First-principles data

We ran DFT (r2SCAN) on a neutral La-on-Co antisite defect in LaRuCoB2 in I-4m2 (25-atom host supercell, chemical potentials taken from the elemental phases) and found that its ΔEf is 5.2 eV.
When the (11-20) surface of HfV3In2C2 in P3m1 (7.6 Å film) is calculated with DFT-PBEsol, the work function φ is 3.7 eV.
We ran DFT-PBEsol on the (100) surface of Nb5Fe in Cmmm (9.1 Å film) and found that its surface energy σ is 2.4 J m-2.
When the (110) surface of Ca2Ni3O8 in C2/m (film thickness 5.0 Å) is calculated with DFT (r2SCAN), the E_vac − E_CBM is 4.8 eV.
We ran DFT-PBEsol on the (11-20) surface of Mg2Pd4AuBi in R-3m (4.5 Å film) and found that its work function φ is 4.1 eV.
When the (110) surface of IrNi3 in P4/mmm (film thickness 11.0 Å) is calculated with hybrid DFT (HSE06) (remark: doubtful: it includes the strain energy of another functional's geometry), the surface energy σ is 1.6 J m-2.
When NaLiMgCoF6 in R3 is calculated with DFT (r2SCAN), the elastic stiffness constant C44 is 41.21 GPa, the largest on-site spin moment is 2.695 μ_B, the E_mix (ref. Li2MgCoF6 and Na2MgCoF6, both R3) is 14.88 meV atom⁻¹, the VRH Poisson's ratio is 0.299, the polycrystalline P-wave velocity is 6.151 km/s and the speed of sound (shear waves, polycrystal) is 3.294 km/s.
We ran DFT-PBEsol on the (100) surface of Al2BAs3 in I-4m2 (film thickness 3.8 Å) and found that its mean NN distance is 2.222 Å, its z_max − z_min of the slab's atomic positions is 3.492 Å and its separation of the closest pair of atoms is 2.013 Å.
When Hf4Te5S3 in Cm is calculated with HSE06+D3(BJ) (remark: doubtful: it includes the strain energy of another functional's geometry), the E_mix (ref. HfS2 and HfTe2, both P-3m1) is 30.16 meV atom⁻¹.
We ran hybrid DFT (HSE06) on Cl on the Te site (3-fold site) in a sheet of Sb2Te3 (antimony(III) telluride) (sublattice concentration 1/36) and found that its calculated largest Eg near the Fermi energy is 0.936 eV and its calculated gap between the highest occupied and lowest unoccupied levels is 0.000 eV.
We ran OFR2 on a 2D slab of Bi3S4 in R-3m (2L) (remark: doubtful) and found that its work function φ is 4.7 eV.
We ran hybrid DFT (HSE06) on the (10-10) surface of kotulskite (palladium monotelluride) (film thickness 3.6 Å) and found that its work function φ is 4.9 eV.
When the (11-20) surface of Ti3VCN3 in R3m (film thickness 4.4 Å) is calculated with hybrid DFT (HSE06), the calculated bandgap energy is 0.0 eV.
When neutral B in an interstitial position in CaMg8Rh4 in C2/m (26-atom host supercell, chemical potentials taken from the elemental phases) is calculated with hybrid DFT (HSE06) (remark: doubtful: it includes the strain energy of another functional's geometry), the ΔEf is 0.7 eV.
When a neutral Bi-site vacancy (next to 2 Bi and 10 In) in In13Bi3 in Amm2 (supercell of 32 atoms, under bismuth-rich conditions) is calculated with DFT (LDA) (remark: doubtful: it includes the strain energy of another functional's geometry), the ΔEf is 0.3 eV.
We ran r²SCAN+rVV10+SOC on In3Se2 in R-3m and found that its N(E) within ~0.4 eV of EF is 0.253 states/eV per atom.
We ran DFT-PBEsol on the (100) surface of LaNbPO in P4/nmm (film thickness 10.0 Å) and found that its N(E) within ~0.2 eV of EF is 0.548 states/eV per atom.
When Sn on the W site (site 2 of 3) in TaW3N4 in Pmm2 (sublattice concentration 1/12) is calculated with DFT-PBEsol, the N(E) within ~0.4 eV of EF is 0.437 states/eV per atom.
When the (100) surface of SrMgAu5 in I-4m2 (film thickness 10.7 Å) is calculated with DFT-PBEsol, the N(E) within ~0.2 eV of EF is 0.363 states/eV per atom.
When a neutral Ga-site vacancy (next to 4 Sb) in In2Ga3As3Sb2 in I-4m2 (30-atom host supercell, chemical potentials taken from the elemental phases) is calculated with hybrid DFT (HSE06) (remark: doubtful: it includes the strain energy of another functional's geometry), the ΔEf is 3.1 eV.
We ran hybrid DFT (HSE06) on GeSb4S7 in P-3m1 and found that its calculated largest Eg near the Fermi energy is 0.790 eV and its calculated gap between the highest occupied and lowest unoccupied levels is 0.790 eV.
When Sb on the Zr site in B1 zirconium monocarbide (sublattice concentration 1/16) is calculated with DFT (r2SCAN), the unit-cell parameter a is 4.712 Å, the average distance from the impurity site to the 6 nearest atoms is 2.360 Å and the atomic volume change ΔΩ/Ω0 is 0.059 %.
We ran r²SCAN+SOC on the (0001) surface of RuRh3 in P63/mmc (film thickness 4.3 Å) (remark: doubtful) and found that its N(E) within ~0.2 eV of EF is 1.854 states/eV per atom.
When a neutral Sb-on-Pd antisite in Pd3NiSb8 in R-3 (24-atom cell) is calculated with r²SCAN+SOC, the N(E) within ~0.4 eV of EF is 0.370 states/eV per atom.